Calculated properties

Formula	Symmetry	Method	Theoretical smallest direct gap [eV]
Be4TeS3	Pm	rVV10	1.722